First-principles data

Calculations on the mean line of the regular O atoms inside the amorphous HfO2 in a stack of HfO$_{2}$ on the In-terminated InP(001) surface with PBEsol on HSE06 geometries (remark: one small model of the interface) yield a SD of the initial-state O 1s CLS over atomic sites of 0.31 eV.

Calculations on the mean line of the regular O atoms inside the amorphous HfO2 in a stack of GaN(0001) with an overlayer of HfO$_{2}$ with PBEsol on HSE06 geometries (remark: one small model of the interface) yield a SD of the initial-state O 1s CLS over atomic sites of 0.27 eV.

Calculations on the mean line of the regular O atoms inside the ZnO in a stack of amorphous Al$_{2}$O$_{3}$ film on ZnO(11$\bar{2}$0) with PBEsol on HSE06 geometries (remark: one small model of the interface) yield a SD of the initial-state O 1s CLS over atomic sites of 0.04 eV.

With PBEsol on HSE06 geometries, we obtain for the mean line of the regular O atoms inside the amorphous SiO2 in a stack of SiO$_{2}$ layer on the (001) surface of silicon (remark: one small model of the interface) a SD of the initial-state O 1s CLS over atomic sites of 0.10 eV.

Calculations on the 96 O atoms in amorphous InGaZnO$_{4}$ cooled from the melt at 3 K/ps (defect-free, quenched sample 2) with r²SCAN (remark: not checked against measurements; a learned potential made the glass) yield a site-to-site standard deviation of the initial-state oxygen 1s core-level shift of 0.36 eV, a most negative O 1s core-level binding-energy shift from the average (initial-state approximation) of -0.70 eV and a largest upward shift of the O 1s core-level binding energy from its site-averaged value (initial-state model) of 0.99 eV.

With r²SCAN, we obtain for the 108 O atoms in a-InGaO (In:Ga = 1:2) (defect-free, quenched sample 1) (remark: not checked against measurements; a learned potential made the glass) a site-to-site standard deviation of the initial-state oxygen 1s core-level shift of 0.38 eV, a most negative O 1s core-level binding-energy shift from the average (initial-state approximation) of -1.12 eV and a largest upward shift of the O 1s core-level binding energy from its site-averaged value (initial-state model) of 0.63 eV.

With PBEsol on r2SCAN geometries, we obtain for the mean line of the regular O atoms 3 to 5.5 Å from the metal in the amorphous HfO2 in a stack of a-HfO$_{2}$/a-SiO$_{2}$ capacitor with TiN(001) top and bottom electrodes and an extra 1.7 O atoms per nm² (remark: one small model of the interface) a SD of the initial-state O 1s CLS over atomic sites of 0.29 eV.

Calculations on the 96 O atoms in amorphous In-Ga-Zn oxide (In:Ga:Zn = 4:2:3) (defect-free, quenched sample 4) with r²SCAN (remark: not checked against measurements; a learned potential made the glass) yield a site-to-site standard deviation of the initial-state oxygen 1s core-level shift of 0.37 eV, a most negative O 1s core-level binding-energy shift from the average (initial-state approximation) of -1.28 eV and a largest upward shift of the O 1s core-level binding energy from its site-averaged value (initial-state model) of 0.89 eV.

Calculations on the 108 O atoms in amorphous Ga2O3 (defect-free, quenched sample 1) with r²SCAN (remark: not checked against measurements; a learned potential made the glass) yield a site-to-site standard deviation of the initial-state oxygen 1s core-level shift of 0.37 eV, a most negative O 1s core-level binding-energy shift from the average (initial-state approximation) of -0.87 eV and a largest upward shift of the O 1s core-level binding energy from its site-averaged value (initial-state model) of 0.75 eV.

Calculations on the mean line of the regular O atoms inside the amorphous La2O3 in a stack of a-La$_{2}$O$_{3}$/a-HfO$_{2}$ stack with PBEsol on HSE06 geometries (remark: one small model of the interface) yield a SD of the initial-state O 1s CLS over atomic sites of 0.14 eV.

Calculations on the 90 O atoms in amorphous oxide with a metal composition of In:Ga:Zn = 1:1:2 (defect-free, quenched sample 6) with r²SCAN (remark: not checked against measurements; a learned potential made the glass) yield a site-to-site standard deviation of the initial-state oxygen 1s core-level shift of 0.37 eV, a most negative O 1s core-level binding-energy shift from the average (initial-state approximation) of -0.72 eV and a largest upward shift of the O 1s core-level binding energy from its site-averaged value (initial-state model) of 1.36 eV.

With PBEsol on HSE06 geometries, we obtain for the mean line of the regular O atoms inside the amorphous Al2O3 in a stack of amorphous Al2O3 on amorphous InGaZn4O7 (remark: one small model of the interface) a SD of the initial-state O 1s CLS over atomic sites of 0.35 eV.